Calculated properties

| Formula | Symmetry | Case | Functional | Remark | Result |
|---|---|---|---|---|---|
| C6H7N3O3 | P21/c | +1.6% biaxial strain in the (001) plane, other dimensions held | DFT (r2SCAN) | doubtful | hole eff. mass (directional harmonic avg.) 5.875 mₑ |
| LaTlSe2 | R-3m | - | WC | - | hole eff. mass (directional harmonic avg.) 0.345 mₑ |
| C12H28NiP2Se4 | P21/c | P = 6 GPa | rVV10 | doubtful | hole eff. mass (directional harmonic avg.) 7.158 mₑ |
| SrCdTi2N4 | P4mm | - | r2SCAN-L | - | hole eff. mass (directional harmonic avg.) 0.508 mₑ |
| Rb3SiTe3 | C2/m | - | DFT (r2SCAN) | - | hole eff. mass (directional harmonic avg.) 0.961 mₑ; shear modulus (VRH average) 8.72 GPa; Young's modulus E in the Hill approximation 21.80 GPa; ν_VRH 0.251; polycrystalline longitudinal elastic wave velocity v_l 2.626 km/s |
| C8H8I4 | P21/c | - | r2SCAN+rVV10+SOC | - | hole eff. mass (directional harmonic avg.) 1.315 mₑ |
| BaCuBiS3 | P21/m | - | DFT-PBEsol | doubtful | hole eff. mass (directional harmonic avg.) 1.429 mₑ |
| Li3AgI4 | Amm2 | - | PBEsol+U | - | hole eff. mass (directional harmonic avg.) 0.829 mₑ |
| CClAs | I4mm | at 1.5 GPa | PBEsol+D3(BJ) | - | hole eff. mass (directional harmonic avg.) 0.854 mₑ; single-crystal elastic constant C11 13.30 GPa; single-crystal elastic constant C12 20.02 GPa; single-crystal elastic constant C13 6.68 GPa; single-crystal elastic constant C33 46.68 GPa |
| Cs3K2AgSb2 | R-3m | (10-10) plane strained biaxially by -1.2% | DFT-PBEsol | doubtful | hole eff. mass (directional harmonic avg.) 1.097 mₑ |
| RbIn2TlSe4 | P-6m2 | - | DFT (r2SCAN) | - | hole eff. mass (directional harmonic avg.) 0.788 mₑ |
| ordered Ta1.5Nb0.5O5 | Cm | (001) plane strained biaxially by +0.8% | DFT (r2SCAN) | doubtful | hole eff. mass (directional harmonic avg.) 2.163 mₑ |
| TiSiC2 | Pmc21 | - | DFT (r2SCAN) | - | hole eff. mass (directional harmonic avg.) 0.535 mₑ |
| C10H9N3 | P-1 | P = 2 GPa | r2SCAN+D3(BJ) | doubtful: the cell isn't fully relaxed | hole eff. mass (directional harmonic avg.) 2.311 mₑ |
| oxammite (C2H10N2O5) | - | P = 8 GPa | DFT (LDA) | doubtful | hole eff. mass (directional harmonic avg.) 2.403 mₑ |
| ordered Cd0.75Hg0.25Se | Pmm2 | - | DFT (r2SCAN) | - | hole eff. mass (directional harmonic avg.) 0.151 mₑ |
| thallium(I) nitrite | P3121 | (0001) plane strained biaxially by -1.2% | optB88-vdW | doubtful | hole eff. mass (directional harmonic avg.) 4.870 mₑ |
| In2ZrSnF10 | C2/m | - | DFT-PBEsol | doubtful | hole eff. mass (directional harmonic avg.) 1.331 mₑ |
| Ga4Al2As3P3 | P3m1 | - | WC | - | hole eff. mass (directional harmonic avg.) 0.183 mₑ |
| NaSc2SbO6 | R3 | constrained to the NaSc2BiO6 lattice | HLE17 | doubtful | hole eff. mass (directional harmonic avg.) 6.794 mₑ |
| PtN2 | Pa-3 | - | DFT-PBEsol | - | hole eff. mass (directional harmonic avg.) 0.276 mₑ |
| ordered In2Si1.5Ge0.5O7 | R-3m | - | DFT (r2SCAN) | - | hole eff. mass (directional harmonic avg.) 3.110 mₑ; 50th-percentile optical transition energy 11.03 eV |
| C12H9NOS2 | P21/c | P = 2 GPa | DFT (r2SCAN) | - | hole eff. mass (directional harmonic avg.) 1.460 mₑ |
| GeAsSe | Pnna | +1.5% biaxial strain in the (001) plane | rev-vdW-DF2 | doubtful | hole eff. mass (directional harmonic avg.) 0.826 mₑ |
| Mo2VReS8 | Imm2 | +2.4% biaxial strain in the (010) plane, other dimensions held | optB88-vdW | doubtful: the gap is so narrow that the bands may be inverted | hole eff. mass (directional harmonic avg.) 0.781 mₑ |
| C12H32N2O9 | C2 | - | DFT (LDA) | doubtful | hole eff. mass (directional harmonic avg.) 8.525 mₑ |
| C18H14N2S4 | P21/c | (100) plane strained biaxially by +1% | r2SCAN+D3(BJ) | doubtful | hole eff. mass (directional harmonic avg.) 5.447 mₑ |
| Pb4MgS3Se2 | I4mm | +4.5% shear deformation between [100] and [001] | r2SCAN+rVV10 | doubtful: the cells may differ in a second way, such as a distortion that only some of them made, so their differences needn't come from the stated change | hole eff. mass (directional harmonic avg.) 0.283 mₑ |
| arsenic(V) chloride | C2/m | - | r2SCAN+D3(BJ) | doubtful | hole eff. mass (directional harmonic avg.) 1.684 mₑ |
| MnAs2O6 | P-31m | - | DFT-PBEsol | doubtful | hole eff. mass (directional harmonic avg.) 0.977 mₑ |
| magnesium tetraboride | Pnma | (100) plane strained biaxially by +2.4% | GLLB-SC | - | hole eff. mass (directional harmonic avg.) 0.362 mₑ |
| NaPb4Ta3O12 | Im-3m | constrained to the NaBa4Ta3O12 lattice | DFT (r2SCAN) | - | hole eff. mass (directional harmonic avg.) 0.646 mₑ |